DFT results

According to r2SCAN+rVV10, triclinic CsAgBr6 (P-1, triclinic) has a nearest neighbours (Br–Br) of 2.45 Å, a nearest neighbours (Ag–Br) of 2.47 Å and a nearest neighbours (Cs–Br) of 3.54 Å.

At the r2SCAN level, Pr7Ni3 (P63mc) shows a nearest neighbours (Pr–Ni) of 2.83 Å.

According to r2SCAN+U+rVV10, monoclinic Tl2Mn3Cl8 (C2/m, monoclinic) has a nearest neighbours (Mn–Cl) of 2.50 Å and a nearest neighbours (Tl–Cl) of 3.08 Å.

According to r2SCAN, TiCrB (C2/m) has a nearest neighbours (B–B) of 1.80 Å, a nearest neighbours (Cr–B) of 2.15 Å and a nearest neighbours (Ti–B) of 2.34 Å.

According to r2SCAN, Sc3Zr (Pmm2) has a nearest neighbours (Sc–Zr) of 3.20 Å and a nearest neighbours (Sc–Sc) of 3.22 Å.

At the r2SCAN level, orthorhombic IrCu2Zn8 (Immm, orthorhombic) shows a nearest neighbours (Cu–Zn) of 2.50 Å, a nearest neighbours (Ir–Zn) of 2.57 Å and a nearest neighbours (Zn–Zn) of 2.62 Å.

At the r2SCAN level, tetragonal Y2RuGa4Ge2 (I4/mmm, tetragonal) shows a nearest neighbours (Ru–Ga) of 2.50 Å, a nearest neighbours (Ga–Ge) of 2.89 Å and a nearest neighbours (Y–Ge) of 2.96 Å.

According to r2SCAN, WMo2 (Fmmm) has a nearest neighbours (Mo–Mo) of 2.73 Å and a nearest neighbours (W–W) of 2.74 Å.

At the r2SCAN+rVV10 level, C16H10ClNO2 (P-1) shows a nearest neighbours (C–H) of 1.08 Å, a nearest neighbours (C–O) of 1.21 Å, a nearest neighbours (C–N) of 1.29 Å, a nearest neighbours (C–C) of 1.37 Å and a nearest neighbours (C–Cl) of 1.73 Å.

At the r2SCAN level, tetragonal ordered Ag3In0.8Al0.2 (P4/mmm, tetragonal) shows a nearest neighbours (Ag–Ag) of 2.85 Å, a nearest neighbours (Ag–Al) of 2.85 Å and a nearest neighbours (Ag–In) of 2.94 Å.

According to r2SCAN+rVV10, Nd2PmIn3Te6 (C2/m) has a nearest neighbours (Pm–Te) of 3.16 Å, a nearest neighbours (Nd–Te) of 3.17 Å and a nearest neighbours (In–Te) of 3.37 Å.

At the r2SCAN level, orthorhombic Co2Rh3 (Immm, orthorhombic) shows a nearest neighbours (Co–Rh) of 2.48 Å and a nearest neighbours (Rh–Rh) of 2.65 Å.

At the r2SCAN+rVV10 level, tetragonal ZrPTe (P4/nmm, tetragonal) shows a nearest neighbours (P–P) of 2.62 Å, a nearest neighbours (Zr–P) of 2.68 Å and a nearest neighbours (Zr–Te) of 2.99 Å.

According to r2SCAN, monoclinic CdGa2SiO6 (C2/c, monoclinic) has a nearest neighbours (Si–O) of 1.62 Å, a nearest neighbours (Ga–O) of 1.85 Å and a nearest neighbours (Cd–O) of 2.27 Å.

At the r2SCAN level, tetragonal NiSn2Te2F2 (P-4m2, tetragonal) shows a nearest neighbours (Ni–Te) of 2.48 Å and a nearest neighbours (Sn–F) of 2.51 Å.

According to r2SCAN, hexagonal CaSc5In3 (P63/mcm, hexagonal) has a nearest neighbours (Sc–In) of 2.88 Å, a nearest neighbours (Ca–Ca) of 3.22 Å and a nearest neighbours (Sc–Sc) of 3.22 Å.

According to r2SCAN+U+rVV10, monoclinic Cu2CrBr6 (C2/c, monoclinic) has a nearest neighbours (Cu–Br) of 2.35 Å and a nearest neighbours (Cr–Br) of 2.50 Å.

According to r2SCAN, Y6C2PTe3 (C2/m) has a nearest neighbours (Y–C) of 2.59 Å, a nearest neighbours (Y–P) of 2.79 Å and a nearest neighbours (Y–Te) of 3.02 Å.

At the r2SCAN level, cubic LiSiB (F-43m, cubic) shows a nearest neighbours (Li–B) of 2.16 Å and a nearest neighbours (Si–B) of 2.16 Å.

According to r2SCAN, VMnCAs (P-3m1) has a nearest neighbours (V–C) of 2.07 Å, a nearest neighbours (Mn–C) of 2.08 Å and a nearest neighbours (V–As) of 2.53 Å.

According to r2SCAN+U+rVV10, triclinic C5H6N2NiO6 (P-1, triclinic) has a nearest neighbours (O–H) of 0.97 Å, a nearest neighbours (N–H) of 1.02 Å, a nearest neighbours (C–H) of 1.08 Å, a nearest neighbours (C–O) of 1.25 Å, a nearest neighbours (N–N) of 1.32 Å and a nearest neighbours (C–N) of 1.34 Å.

At the r2SCAN+rVV10 level, K2TeSe2 (Cmc21) shows a nearest neighbours (Te–Se) of 2.60 Å and a nearest neighbours (K–Se) of 3.36 Å.

According to r2SCAN, trigonal Au10Zn6Ga (P-31m, trigonal) has a nearest neighbours (Au–Zn) of 2.64 Å, a nearest neighbours (Au–Ga) of 2.67 Å and a nearest neighbours (Au–Au) of 2.74 Å.

According to r2SCAN, tetragonal YIr4Si2 (P42/mnm, tetragonal) has a nearest neighbours (Ir–Si) of 2.42 Å and a nearest neighbours (Y–Si) of 2.91 Å.

At the r2SCAN level, NaLiLa2Ti4O12 (P1) shows a nearest neighbours (Ti–O) of 1.82 Å, a nearest neighbours (Li–O) of 2.06 Å, a nearest neighbours (Na–O) of 2.30 Å and a nearest neighbours (La–O) of 2.45 Å.

According to r2SCAN+rVV10, orthorhombic MnSn2Te3 (Pnma, orthorhombic) has a nearest neighbours (Mn–Te) of 2.70 Å and a nearest neighbours (Sn–Te) of 2.98 Å.

According to r2SCAN, orthorhombic AgIn3Sn (Fmmm, orthorhombic) has a nearest neighbours (Ag–In) of 2.88 Å and a nearest neighbours (Sn–Sn) of 3.06 Å.

According to r2SCAN, Y3Ga2Ge3 (I4cm) has a nearest neighbours (Ga–Ge) of 2.60 Å and a nearest neighbours (Y–Ge) of 2.73 Å.

According to r2SCAN, triclinic Ba2La2Si4O13 (P-1, triclinic) has a nearest neighbours (Si–O) of 1.60 Å, a nearest neighbours (La–O) of 2.38 Å and a nearest neighbours (Ba–O) of 2.71 Å.

At the r2SCAN level, Rb2NaCdF6 (Fm-3m) shows a nearest neighbours (Cd–F) of 2.12 Å, a nearest neighbours (Na–F) of 2.22 Å and a nearest neighbours (Rb–F) of 3.08 Å.

At the r2SCAN+rVV10 level, triclinic C13H9ClN2O2S (P-1, triclinic) shows a nearest neighbours (H–N) of 1.02 Å, a nearest neighbours (C–H) of 1.08 Å, a nearest neighbours (C–N) of 1.32 Å, a nearest neighbours (C–C) of 1.38 Å, a nearest neighbours (O–S) of 1.44 Å and a nearest neighbours (C–Cl) of 1.74 Å.

According to r2SCAN, Ce3Ni2Si8 (Cmmm) has a nearest neighbours (Ni–Si) of 2.29 Å, a nearest neighbours (Si–Si) of 2.37 Å and a nearest neighbours (Ce–Si) of 3.12 Å.